DFT results

RPBE predicts that NbZr2B6(10-13) [P6/mmm, #191] has an adsorption energy of whole H2 in RPBE of -0.17 eV.
RPBE gives PtZr2Si2(1 2 1) [Immm, #71] an adsorption energy of whole H2 in RPBE of -0.18 eV.